Q: What does DD-PBE0 on HSE06 geometries give for the Zn–Zr complex (Zn_Al–Zr_Al) in wurtzite AlN (P6₃mc, hexagonal) (q = +1, S = 1/2, approximate Cs symmetry)?
A: The sum of Al atomic spin populations is 0.00 electrons, the sum of N atomic spin populations is 0.95 electrons, the sum of Zn atomic spin populations is 0.05 electrons and the sum of Zr atomic spin populations is 0.00 electrons.

Q: What does DD-PBE0 on HSE06 geometries give for the Zn–Zr complex (Zn_Al–Zr_Al) in alpha-Al₂O₃ (-1 charge state, S = 1/2, symmetry close to C1)?
A: The sum of Al atomic spin populations is 0.03 electrons, the sum of O atomic spin populations is 0.26 electrons, the sum of Zn atomic spin populations is 0.01 electrons and the sum of Zr atomic spin populations is 0.71 electrons.

Q: What does HSE06 give for the Al–Y complex (Al_Hf–Y_Hf) in HfO₂ (Pca2₁, orthorhombic) (-1 charge state, S = 1/2, symmetry close to C1) (remark: this charge is never the stable one; the electron may be partly the host's own)?
A: The sum of Al atomic spin populations is -0.01 electrons, the sum of Hf atomic spin populations is -0.01 electrons, the sum of O atomic spin populations is 1.02 electrons and the sum of Y atomic spin populations is 0.00 electrons.